First-principles data

Q: What does HSE06 give for a C interstitial (C_i) in HfZrO4 (space group P-1) (alloy with an ordered atomic arrangement) (remark: a lower state may be missing; the host's gap may be too narrow; this method missed its lab check)?
A: The (0/2-) CTL above the VBM is 3.66 eV and the (0/2-) CTL below the CBM is 1.79 eV.

Task: estimate the ωB97M-V/SMD//B3LYP-D4 result for the reaction intermediate for cleavage of the Sn–O bond in Sn(OH)3-OSn(OH)3 (SnO2 cluster model) by H3PO4 in aqueous solution (6 further explicit waters, etchant at 1 mol/L, a path on which the metal first binds the new group; at this point: with the bond whole and a new group other than water on the metal).
Answer: Wiberg bond order (WBO) of the tin–oxygen bond to the leaving group 0.42, central Sn atomic charge (IAO) 1.96 e and leaving-oxygen IAO charge -0.86 e

Task: estimate the BEEF-vdW on rev-vdW-DF2 geometries result for an ordered monolayer of the phosphonic acid C11H26NO3P (R-PO(OH)2 → RPO3H* + ½ H2, R = 11-aminoundecyl) on pristine (111) facet of Rh (remark: not checked against measurements; a small difference, which magnifies errors).
Answer: incremental reaction energy per added molecule (3.22 → 4.02 nm⁻², negative if exothermic) -0.6 eV and incremental reaction energy per added molecule (4.02 → 4.60 nm⁻², negative if exothermic) -3.0 eV

Task: estimate the HSE06 on r2SCAN geometries result for an In atom (neighbours O at 2.09, 2.16, 2.18, 2.21 and 2.29 Å; H at 1.92 Å; nearest metal In at 3.15 Å; 1.92 Å from the defect) at an O vacancy holding two H (charge +2; as one H on metal and a hydroxyl; the missing O was bonded to 3 In and 1 Ga; nearest metals In at 2.1 Å, Ga at 2.2 Å, In at 2.2 Å, In at 2.5 Å and In at 3.4 Å) in amorphous In-Ga oxide (In:Ga = 3:1) (remark: such values missed their lab check, which had only other elements; a learned potential made the glass).
Answer: C_Q(¹¹⁵In) 138 MHz and EFG tensor asymmetry 0.51

Task: estimate the HSE06 on r2SCAN geometries result for a Ga atom (bonded to 5 O; 3.47 Å from the defect) at interstitial H (charge +1; as a hydroxyl; nearest metals Zn at 2.3 Å, Zn at 2.5 Å, Zn at 2.5 Å, Zn at 2.6 Å and Ga at 2.8 Å) in In-Ga-Zn oxide (amorphous, 2:1:3 metal atomic ratio) (remark: such values missed their lab check; a learned potential made the glass).
Answer: nuclear quadrupole coupling constant C_Q of ⁷¹Ga 19.7 MHz

Q: What does PBEsol give for the band of the bend of CH bonded to two C and Ru (mixed with the C-C stretch of CH bonded to two C and Ru; the highest in wavenumber of 5 such; 2 modes per cell) at the reacting site before the step O-Ru(C5H5)* + HCOOH → O-Ru(O2CH)* + CpH (earlier: RuCp2 binds at O-H and loses Cp as CpH) on α-cristobalite SiO2(101) surface with 4.9 single silanol groups per nm² (slab model with a cell area of 1.6 nm²) (remark: not checked against measurements)?
A: The I_IR per cell (E ⊥ surface) is 0.7 km/mol.

Q: What does PBEsol + harmonic transition-state theory on rescaled r2SCAN geometries and vibrations give for migration of the Cl interstitial in VN (space group P-6m2) (parallel to [001], the direction of highest diffusivity, in 1 bar HCl + 1 bar H2, treated as a dilute solid solution with no compound phases, at equilibrium Cl replaces one N and pushes it off its site) (remark: not checked against measurements; the lowest interstitial has a host atom off its site, which may take a high barrier to reach; in the undisturbed crystal it would dissolve less, bind to vacancies much more strongly and perhaps move faster; the small cell strains the interstitial, raising its energy; the small cell strains the saddle, raising its energy; one saddle of the network is mostly a move of host atoms, with an assumed prefactor; a lower path may have been missed)?
A: The log10 permeability in atoms/(m·s) at 100 °C is -175.1, the log10 permeability in atoms/(m·s) at 400 °C is -89.3 and the log10 permeability in atoms/(m·s) at 800 °C is -49.4.

Task: estimate the r²SCAN result for F solute at the Σ17 (530)[001] symmetrical tilt GB in bcc W (W substitutional site, 0.6 Å off the boundary plane, 1 solute/0.88 nm²) (remark: this method missed its lab check).
Answer: segregation energy relative to a substitutional site in bulk W (negative = favorable segregation) -3.10 eV